{"compound": "CuIn₆Sb₂", "space_group": "P-62c", "method": "DFT (PBEsol)", "calculated bandgap [eV]": 0.00}
{"compound": "Zr₂TaMn₃", "space_group": "P4/mmm", "system": "-0.8% uniaxial strain along [001]", "method": "DFT (PBEsol)", "remark": "doubtful", "magnetic moment per atom [μ_B/atom]": 0.00}